{"compound": "Ga2Al2GeO8(001)", "space_group": "#12", "system": "22.9 Å thin film", "method": "r2SCAN+D3(BJ)", "electron affinity (EA) [eV]": 4.8}